[optPBE-vdW] ZnPdCoCa2 in Imm2: density of states N(E) averaged over approximately EF ± 0.2 eV = 0.611 states/eV per atom, maximum spin magnetic moment on a single atom = 0.002 Bohr magnetons
[r2SCAN meta-GGA] NbW2Se4Te2 in P3m1: density of states N(E) averaged over approximately EF ± 0.2 eV = 0.499 states/eV per atom
[DFT (PBEsol)] Cu7Ni3 in C2/m: density of states N(E) averaged over approximately EF ± 0.2 eV = 0.592 states/eV per atom
[DFT (PBEsol)] Al in Im-3m, at 10 GPa: density of states N(E) averaged over approximately EF ± 0.2 eV = 0.389 states/eV per atom, Fermi-surface average of vF = 15.98 10⁵ m/s